Computed values

r²SCAN+rVV10 with HSE06 band edges run on ZrS2 (space group R-3m), Co on Zr's site finished: (1+/0) charge transition level above the VBM = 0.27 eV, (1+/0) charge transition level below the CBM = 1.36 eV, (0/1-) charge transition level above the VBM = 0.54 eV, (0/1-) charge transition level below the CBM = 1.09 eV, (1-/2-) charge transition level above the VBM = 1.41 eV, (1-/2-) charge transition level below the CBM = 0.22 eV
r²SCAN with HSE06 band edges run on Ba3Sn2O7 (space group I4/mmm), Al on Sn's site (remark: further charges may be stable) finished: (0/1-) charge transition level above the VBM = 1.25 eV, (0/1-) charge transition level below the CBM = 2.29 eV
r²SCAN+rVV10 with HSE06 band edges run on rock-salt PbTe (space group Fm-3m, No. 225), Bi atom occupying a Pb lattice site (remark: further charges may be stable) finished: (1+/0) charge transition level above the VBM = 1.15 eV, (1+/0) charge transition level below the CBM = 0.00 eV
r²SCAN with HSE06 band edges run on Bi2(SeO3)2(SeO4) (space group C2/c, No. 15), Cl atom occupying an O lattice site, 8f site at (0.21, 0.4, 0.02) finished: (1+/0) charge transition level above the VBM = 2.48 eV, (1+/0) charge transition level below the CBM = 2.51 eV, (0/1-) charge transition level above the VBM = 3.19 eV, (0/1-) charge transition level below the CBM = 1.80 eV